Simulation summary

Crystal	Symmetry	experimental value	Functional	Formation energy [eV/atom]
BaSr$_{2}$P$_{2}$O$_{8}$	#166	-	HSE06 hybrid DFT	-3.0
LuBiB$_{2}$O$_{6}$	#148	-	r2SCAN meta-GGA	-2.6
Rh2Cd5	Pbam	-	r2SCAN meta-GGA	-0.2
VCu$_{3}$O$_{6}$	#36	-	r²SCAN+U	-1.2
Ni$_{3}$Co$_{3}$Fe	#146	-	r2SCAN meta-GGA	0.0
Sb$_{8}$Se$_{3}$S$_{9}$	#2	-	r²SCAN+rVV10	-0.3
BaAl4O7	C2/c	-	r2SCAN meta-GGA	-3.3
EuIr2Ge2	I4/mmm	-	r2SCAN meta-GGA	-0.8
Ta$_{2}$AgLaO$_{7}$	#119	-	r2SCAN meta-GGA	-2.9
chalcopyrite AgGaS2	I-42d	formation enthalpy -302.8 kJ/mol (298 K, EMF)	r²SCAN+rVV10	-0.6
WNiO$_{4}$	#13	formation enthalpy -1128.4 kJ/mol (298 K)	r2SCAN meta-GGA	-2.0
NbScN$_{2}$	#194	-	r²SCAN+rVV10	-2.0